compound, space group, system, method, remark, result
MoPd6Zn, P4/mmm, "neutral Mo vacancy defect, 32-atom cell", PBEsol, -, electronic density of states near the Fermi level (within about 0.4 eV) 0.784 states/eV per atom
La2Ag2O5, C2/m, -, PBEsol, -, mean separation ⟨d⟩ between lanthanum and its 8 closest neighbors 2.569 Å
Pb5SSe2Te2, C2/m, -, WC, doubtful, conduction-band effective mass 0.14 m_0
Ba2CaWO6 (barium calcium tungstate), Fm-3m, "(110) surface, 5.9 Å film", r²SCAN+rVV10, -, E_vac − E_CBM 2.06 eV
InGa3Al2N6, C222, "neutral In-on-Ga antisite (site 2 of 2), 24-atom cell", DD-r²SCANH, -, calculated width of the largest electronic gap close to EF 3.447 eV; calculated HOMO-LUMO energy gap ΔEHL 3.447 eV
SrPtAuSn2, -, "slab model of the (100) surface, about 9 Å thick (on the ordered crystal's own axes), with In for the outermost Sn", PBEsol, -, calculated electronic band gap 0.00 eV
Ni6GaAl5, Cmmm, "neutral Ga-on-Ni antisite (next to 6 Al and 2 Ga), 36-atom cell", PBEsol, -, electronic density of states near the Fermi level (within about 0.4 eV) 0.383 states/eV per atom
V2WRh, P4/mmm, "(110) surface, 4.3 Å film", HSE06, doubtful: it includes the strain energy of another functional's geometry, surface energy 2.56 J/m2
Y3AuAl3Si2, P-62m, -, SevenNet-l3i5 (machine-learned potential), -, single-crystal elastic constant C44 41.38 GPa; isotropic Poisson ratio (VRH) 0.346; longitudinal wave velocity of the polycrystalline aggregate 4.723 km s⁻¹; polycrystalline transverse sound velocity 2.290 km s⁻¹; θD^el 282.7 K
SrPd4In, F-43m, "substitutional Au impurity at the Pd site, 1 in 16", PBEsol, -, substitution energy -0.16 eV
MnAg3Pt5, Imm2, -, PBEsol+DMFT, -, calculated electronic band gap 0.00 eV
W2Mo3Se10, Cm, "2D form, 1 layer", r²SCAN+D3(BJ), -, mh* (harmonic average over directions) 0.525 m_0